Simulation summary

| compound | symmetry | functional | isotropic shear modulus [GPa] | E_iso [GPa] | aggregate Poisson's ratio | elastic constant C11 [GPa] | elastic constant C12 [GPa] | elastic constant C13 [GPa] |
|---|---|---|---|---|---|---|---|---|
| CdSiP2 | I-42d | r2SCAN+rVV10 | 42.1 | 109 | 0.289 | 129 | 61.4 | 69.6 |